{"formula": "amorphous In-Ga-Zn oxide (In:Ga:Zn = 1:4:1)", "case": "O atom (bonded to 1 In and 2 Ga; 2.65 Å from the defect) at interstitial H (charge -1; as H on metal; nearest metals Ga at 1.8 Å, In at 1.9 Å, Ga at 2.8 Å, Ga at 3.0 Å and Zn at 3.2 Å)", "xc": "HSE06 on r2SCAN geometries", "remark": "such values missed their lab check; a learned potential made the glass; usually not the lowest form at this charge", "quadrupole coupling C_Q of ¹⁷O [MHz]": 6.22}
{"formula": "SiH(NMe2)3 adsorbed on hydroxylated bixbyite In2O3(111), with 3.4 bridging OH per nm²", "case": "not dissociated, surface concentration 0.56E14 cm-2", "xc": "RPBE-D3//r2SCAN+rVV10", "remark": "not checked against measurements; at best metastable, as a reacted form is lower in r2SCAN+rVV10", "adsorption energy (negative if bound) [eV]": -1.20}
{"formula": "GaP:Se (F-43m, N_Se = 3.9×10²⁰ cm⁻³, 1.56% of P sites)", "case": "without spin-orbit coupling, periodic arrangement of neutral dopant atoms, undoped bulk r2SCAN cell dimensions", "xc": "LAK on r2SCAN geometries", "remark": "not checked against measurements", "energy of the conduction valley at L relative to the band edge (undoped host) [eV]": 0.229, "change on doping in the energy of the conduction valley at L relative to the band edge [eV]": 0.010, "energy of the conduction valley at Γ relative to the band edge (undoped host) [eV]": 0.660}
{"formula": "adsorbed Na monomer on ML 1T-PtS2", "xc": "r2SCAN+rVV10", "remark": "this method missed its lab check on barriers; may depend on the cell and k-mesh", "hopping diffusion barrier in the easiest direction [eV]": 0.102}
{"formula": "O₂Si≡Si• centre near the SiO2/Si(001) interface, model 2", "case": "0.9 Å into the amorphous SiO2 from interface 1, total charge 0, reaction: Si-F → bare Si + F in a nearby bond", "xc": "r2SCAN", "remark": "one path at one site in one model; a route with other bond changes is lower; the end is hardly a minimum; the climb out of an intermediate well exceeds this barrier; more than one step, with one saddle converged; not checked against measurements", "reverse barrier [eV]": 0.02}
{"formula": "anatase TiO2(001) hydroxylated to 4.7 terminal OH groups/nm²", "case": "N atom (in C8H24N4Ta; bonded to 2 C and Ta; one of 4 alike) of the adsorbed product of the step O-H* + Ta(NMe2)5 → O-Ta(NMe2)4* + HNMe2, coverage = 0.78/nm2", "xc": "r2SCAN ΔSCF on r2SCAN+rVV10 geometries", "remark": "its lab check passed, but had no case like this; the real surface's full reconstruction is left out; the product may have lower forms", "core-level N 1s binding energy (from the vacuum level of the adsorbate-free surface, calibrated to one measured line) [eV]": 403.66}
{"formula": "AlNi", "sg": "Pm-3m, No. 221", "case": "under uniaxial tension along [210], all other stress components relaxed", "xc": "r2SCAN", "transverse strain (along [001], at 1% tensile strain) [%]": -0.6, "transverse strain (along [001], at 2.5% tensile strain) [%]": -1.3, "transverse strain (along [001], at 5% tensile strain) [%]": -2.4, "transverse strain (along [001], at 7.5% tensile strain) [%]": -3.5, "transverse strain (along [001], at 10% tensile strain) [%]": -4.6, "transverse strain (along [001], at 12.5% tensile strain) [%]": -5.6}
{"formula": "Al_n cluster (n = 3) adsorbed on a 1T-phase SnS2 monolayer", "case": "lowest-energy 3D or upright configuration", "xc": "r2SCAN+rVV10", "shortest Al-Al distance within the cluster [Å]": 2.58, "shortest distance to a surface S atom [Å]": 2.28, "net Bader charge on the cluster [e]": 3.89, "net Hirshfeld spin moment on the cluster [μB]": 0.0, "adhesion energy against the free cluster frozen in this shape (positive if bound) [eV]": 4.73}
{"formula": "CuAu-ordered GaAlAs2", "sg": "P-4m2", "case": "Re on Ga's site, an ordered alloy", "xc": "r2SCAN", "Bader charge of the Re atom (defect charge +2) [e]": 0.58, "Bader charge of the Re atom (defect charge +1) [e]": 0.51, "Bader charge of the Re atom (defect charge 0) [e]": 0.42, "Bader charge of the Re atom (defect charge -1) [e]": 0.33}
{"formula": "antimonselite (Sb2Se3)", "case": "magnesium at an interstitial site (Mg_i)", "xc": "DD-RSH-CAM", "remark": "a further charge may be stable; a lower state may be missing; this method missed its lab check", "highest stable charge [e]": 2}
{"formula": "hydroxylated α-Al2O3(0001) surface with 15.3 bridging OH groups per nm²", "case": "Cl atom (in Cl4W; bonded to W; accepting 2 H bonds from O; one of 4 alike) of the adsorbed product of the step O-H* + WCl5 → O-WCl4* + HCl, coverage = 0.73/nm2", "xc": "r2SCAN ΔSCF on r2SCAN+rVV10 geometries", "remark": "its lab check passed, but had no case like this; the product may have lower forms", "core-level Cl 2p3/2 binding energy (from the vacuum level of the adsorbate-free surface, calibrated to one measured line) [eV]": 203.31}
{"formula": "GaP", "case": "hydrogen–vacancy complex (H_i–V_Ga), charge -1, spin 1/2, about Cs symmetry, nucleus: P with 4 Ga at 2.36 to 2.38 Å, 3.8 Å from the atom with the most spin", "xc": "PBEsol on HSE06 geometries", "net spin on the atom (in its Voronoi cell) [electrons]": 0.038}
{"formula": "Al3Ru2", "sg": "I4/mmm, No. 139", "case": "rhenium diffusing by the vacancy mechanism, on the Ru sublattice, in a pair with one Ru vacancy", "xc": "r2SCAN", "remark": "not checked against measurements; activation energies built on it missed their lab check", "migration barrier (within the (001) plane) [eV]": 3.13, "upper bound on the migration barrier (in all three dimensions) [eV]": 6.62, "top of the highest hop in which the guest moves (above the lowest guest-vacancy pair) [eV]": 3.13}
{"formula": "bilayer of GaSe-type GaInS2 (S-Ga-In-S from the bottom) in AbbA CbbC stacking", "case": "site order: bottom to top, uppercase = anion", "xc": "LDA", "remark": "not checked against measurements", "theoretical band gap [eV]": 1.44}
{"formula": "AlN", "sg": "P63mc, No. 186", "case": "Ni_Al at an a-type edge threading dislocation, Burgers vector 1/3⟨11-20⟩, line along [0001], glide plane (1-100), core structure: 4 ring, one defect per 10.0 Å of line", "xc": "HSE06 on r2SCAN geometries", "remark": "not checked against measurements", "transition level above the bulk valence band (-1/-2, in the bulk) [eV]": 4.77}
{"formula": "TaCp adsorbed on Si-terminated TaSi2(10-12) precovered with 15.7 Si per nm²", "case": "surface cell area 1.53 nm²", "xc": "optB88-vdW//rev-vdW-DF2", "remark": "the same calculation in rev-vdW-DF2 missed its lab check on clean surfaces; the layer has a lower arrangement that the search missed; the layer is metastable", "formation energy (against Ta(s), CH4(g) and H2(g)) [eV]": 3.65, "change in adsorption energy from the clean surface (positive if weaker) [eV]": 0.01}
{"formula": "Si", "case": "gallium–boron complex (Ga_Si–B_Si), total spin moment of 0 μB in the 0 charge state and 1 μB in the -1 charge state", "xc": "DD-r2SCAN", "remark": "the spin is unsure; such values missed their lab check", "vertical emission energy if radiative (electron capture at charge 0) [eV]": 0.60, "vertical photoionization energy (hole release from charge 0) [eV]": 0.55}
{"formula": "amorphous In-Zn mixed oxide with a molar In-to-Zn ratio of 2:1", "case": "In atom (with a share of the trapped electrons; neighbours O at 2.11, 2.25, 2.31 and 2.43 Å; nearest metal In at 2.78 Å; 1.88 Å from the defect) at an O vacancy (charge 0; the missing O was bonded to 3 In; nearest metals In at 1.9 Å, In at 2.0 Å, In at 2.5 Å, Zn at 3.0 Å and Zn at 3.1 Å)", "xc": "r2SCAN", "remark": "such values missed their lab check, which had only other elements; a learned potential made the glass", "quadrupole coupling C_Q of ¹¹⁵In [MHz]": -269, "field-gradient asymmetry η": 0.61}
{"formula": "amorphous As2Se3", "case": "reaction As-Se + H2 → As-H + H-Se of one molecule with one As-Se bond, at one 2.45 Å bond picked as typical, with the attacked As bonded to 3 Se, and the leaving Se to 2 As at an angle of 85° to the bond", "xc": "rev-vdW-DF2 on r2SCAN+rVV10 geometries", "remark": "the same calculation in r2SCAN+rVV10 missed its lab check on reaction energies; a learned potential made the glass", "reaction energy (from the free gas and the empty glass, negative if favourable) [eV]": 0.44}
{"formula": "ordered Hf0.5Zr0.5O2", "sg": "Pc, No. 7", "case": "yttrium–aluminum complex (Y_Zr–Al_Zr), polar orthorhombic phase, Hf and Zr in alternate (001) planes, charge -1, spin 1/2, about C1 symmetry, nucleus: O with 1 Hf at 2.05 Å, 1 Zr at 2.12 Å and 1 Y at 2.14 Å, 2.93 Å from the atom with the most spin", "xc": "HSE06", "remark": "this charge is never the stable one", "isotropic ¹⁷O hyperfine coupling a [MHz]": -3.96, "axial ¹⁷O hyperfine coupling b (A∥ = a + 2b) [MHz]": -3.70, "quadrupole coupling eQVzz/h of ¹⁷O [MHz]": 1.47, "field-gradient asymmetry η": 0.89, "net spin on the atom (in its Voronoi cell) [electrons]": 0.020, "net s spin on the atom (in its PAW sphere) [electrons]": 0.001}
{"formula": "amorphous Ga-Zn oxide (Ga:Zn = 1:1)", "case": "O atom (neighbours Ga at 1.81 Å (which has 4 O), Zn at 1.92 Å (4 O), Ga at 1.95 Å (5 O)), defect-free, quenched sample 4", "xc": "HSE06 ΔSCF on r2SCAN geometries", "remark": "not checked against measurements; a learned potential made the glass", "core-level O 1s binding-energy shift (relative to its element's mean in the defect-free film) [eV]": 0.00}
{"formula": "reaction Ni(CH2CHCH2)(Cp)* → Ni(CH2CHCH)(Cp)* + H* on Ni/Si-terminated NiSi(111) precovered with 1.9 (Cp) per nm²", "case": "surface cell area 1.54 nm²", "xc": "harmonic transition-state theory on optB88-vdW//rev-vdW-DF2", "remark": "the same calculation in rev-vdW-DF2 missed its lab check on clean surfaces' barriers; may be too fast, as any rise to the separated fragments isn't counted", "log10 of the forward rate constant in s⁻¹ (200 °C)": 4.9, "log10 of the forward rate constant in s⁻¹ (300 °C)": 6.3, "log10 of the forward rate constant in s⁻¹ (400 °C)": 7.3, "log10 of the reaction probability per collision from the gas (300 °C, if the layer doesn't block it)": 0.0}
{"formula": "alpha-quartz SiO2", "case": "sodium–gallium complex (Na_i–Ga_Si), charge +1, spin 1/2, about C1 symmetry, nucleus: O with 1 Si at 1.60 Å and 1 Ga at 1.78 Å, 2.73 Å from the atom with the most spin", "xc": "HSE06", "remark": "HSE06, which gave the structure, may spread the hole too far", "principal ¹⁷O hyperfine value (smallest in size) [MHz]": 8.07, "principal ¹⁷O hyperfine value (middle in size) [MHz]": 8.41, "principal ¹⁷O hyperfine value (largest in size) [MHz]": -36.0, "core-polarization part of the isotropic ¹⁷O hyperfine coupling [MHz]": 12.2}
{"formula": "the gas-phase ion-pair formation e⁻ + Fe(CO)3(thf) → Fe(CO)3⁻ + THF⁺ + e⁻", "case": "thf: tetrahydrofuran", "xc": "r2SCAN-D4//ωB97X-D3(BJ)", "remark": "not checked against measurements; a ground state's spin is unsure", "thermochemical threshold energy at 0 K [eV]": 8.14}
{"formula": "a (111) superlattice of perovskite BaTiO3 and CaTiO3", "case": "1 and 1 cation planes in turn, stress-free, space group R3, pseudocubic axes a ≤ b ≤ c, single domain at 0 K and fixed strain", "xc": "r2SCAN+rVV10 with PBEsol's Born charges and ε∞", "remark": "this method missed its lab check; the cell is polar, so this may be a frozen ferroelectric's response", "lowest principal static permittivity": 37.3, "middle principal static permittivity": 66.8, "highest principal static permittivity": 66.8}
{"formula": "Si3H8/PtSi(011) (b < a < c setting, Si-terminated) with 6.3 Cl/nm² preadsorbed", "case": "surface cell area 1.58 nm²", "xc": "RPBE//rev-vdW-DF2", "remark": "the same calculation in rev-vdW-DF2 missed its lab check on clean surfaces", "adsorption energy (negative if bound) [eV]": 0.33, "change in adsorption energy from the clean surface (positive if weaker) [eV]": 0.03}
{"formula": "perovskite CaTiO3 with 2 Na for Ca and 1 O vacancy in 8 formula units", "case": "lowest arrangement found, stress-free, space group P1, pseudocubic axes a ≤ b ≤ c", "xc": "LDA", "remark": "the same calculation in r2SCAN+rVV10 missed its lab check; the perovskite cell's tilts and polarity may come from its cation order; the cell is polar, so this may be a frozen ferroelectric's response", "soft-mode frequency along a [cm-1]": 210, "soft-mode frequency along b [cm-1]": 82, "soft-mode frequency along c [cm-1]": 82, "soft-mode share of the ionic permittivity along a": 0.29, "soft-mode share of the ionic permittivity along b": 0.14, "soft-mode share of the ionic permittivity along c": 0.22}
{"formula": "bare Cu(111)", "case": "C atom (bonded to O and Co; one of 2 alike) of intact adsorbed Co2(CO)8, coverage 1.14 per nm²", "xc": "PBEsol ΔSCF on r2SCAN+rVV10 geometries", "remark": "not checked against measurements; at best metastable, as a reacted form is lower; a charge-transfer final state, so the main line may lie higher", "core-level C 1s binding-energy shift (relative to C bonded to O and Co in gaseous Co2(CO)8, a mean over 6 such atoms, after adding the adsorbate-free surface's work function) [eV]": -2.18}
{"formula": "baddeleyite-type HfO2", "case": "tantalum–sulfur complex (Ta_Hf–S_O), charge -1, spin 1, on the O site with 3 Hf at a mean 2.08 Å, about C1 symmetry, nucleus: Ta with 6 O at 2.14 to 2.24 Å and 1 S at 2.33 Å, part of the defect and with the most spin", "xc": "DD-PBE0 on HSE06 geometries", "remark": "transition-metal guests' couplings missed their lab check; much of the isotropic part may be the PAW potential's error; the PAW potential made test molecules' isotropic parts too large; the orbital term is left out, and may be large; the isotropic part lacks core polarization", "isotropic ¹⁸¹Ta hyperfine coupling a [MHz]": -443}
{"formula": "surface step P(CH3)3* → P(CH3)2* + CH3* on aluminum/copper-terminated θ-CuAl2(101)", "xc": "harmonic transition-state theory on rev-vdW-DF2", "remark": "this method missed its lab check on barriers", "log10 of the forward rate constant in s⁻¹ (200 °C)": -6.0, "log10 of the forward rate constant in s⁻¹ (300 °C)": -2.7, "log10 of the forward rate constant in s⁻¹ (400 °C)": -0.4, "log10 of the backward rate constant in s⁻¹ (300 °C, per site at unit coverages)": -4.5, "log10 of the reaction probability per collision from the gas (300 °C)": -9.1}
{"formula": "reaction Rh(EtCp)(cod)* + O* → Rh(EtCp)* + cyclo[CH(O)CH2CH2CHCHCH2CH2CH]* on Rh(211) precovered with 7.9 O per nm²", "case": "1.78 nm² cell, cod: 1,5-cyclooctadiene", "xc": "r2SCAN+rVV10//rev-vdW-DF2", "remark": "the same calculation in rev-vdW-DF2 missed its lab check on clean surfaces' barriers; the barrier may be too high, as the path starts above the reactants' lowest state; the layer rearranges into a higher form than its reference, and a lower one may exist; the clean surface was searched harder than the layer; only an estimate, as no saddle converged; the slab's lower magnetic state isn't used; it binds differently on the clean surface; the clean surface's cell may differ in width; the clean surface's value is doubtful", "energy of the transition state less that on the clean surface, both relative to the gas [eV]": 3.27}
{"formula": "solid Y(thd)3(bipy)", "case": "hypothetical molecular crystal built by substitution into the Dy analogue's structure, P-1, 2 f.u. per primitive cell", "xc": "rev-vdW-DF2", "mean Y-O bond length [Å]": 2.316, "mean Y-N bond length [Å]": 2.578, "shortest intermolecular H-H contact [Å]": 2.03, "shortest intermolecular C-H contact [Å]": 2.69, "shortest intermolecular C-C contact [Å]": 3.38}